When the reaction of WCl5 with SiH4 to form W(SiH3)Cl4 and HCl in the gas phase is calculated with transition-state theory with Eckart tunneling on r2SCAN-D4//ωB97X-D3(BJ) (remark: not checked against measurements; strong spin-orbit coupling is left out), the log10(k∞/cm³ molecule⁻¹ s⁻¹) at 100 °C is -27.8, the log10(k∞/cm³ molecule⁻¹ s⁻¹) at 200 °C is -24.6, the log10(k∞/cm³ molecule⁻¹ s⁻¹) at 300 °C is -22.5 and the log10(k∞/cm³ molecule⁻¹ s⁻¹) at 400 °C is -21.0.
When Al on Ga's site next to interstitial O in InGaZnO4 [P2/m] (Ga and Zn ordered in rows, charge -2, atom: O with 1 Ga at 1.87 Å, 3 Zn at 1.98 to 2.15 Å and 1 O at 2.42 Å, part of the defect) is calculated with HSE06 ΔSCF on r2SCAN geometries (remark: such values missed their lab check), the O 1s core-level shift with respect to the site-averaged pristine bulk value is -2.20 eV.
We ran ωB97M-V//ωB97X-D3(BJ) on cleavage of free SbOF⁺ into SbO and F with the charge retained on the F fragment (remark: not checked against measurements) and found that its ΔE of dissociation at 0 K is 11.82 eV.
When gaseous HfF⁻ (triplet, anion of: hafnium monofluoride) is calculated with ωB97X-D3(BJ) (remark: more diffuse functions might bind the anion more; the ion is at best metastable), the Hirshfeld atomic charge of Hf is -0.67 e, the Hirshfeld atomic charge of F is -0.33 e, the unpaired spin population on hafnium from Hirshfeld analysis is 1.99 and the unpaired spin population on fluorine from Hirshfeld analysis is 0.01.